GGA-PBEsol run on monoclinic ZnGeO3 (C2/m, no. 12) finished: bulk modulus B = 122 GPa
HSE run on AgCu3Mo2Te8 (C2) finished: calculated E_gap = 0.9 eV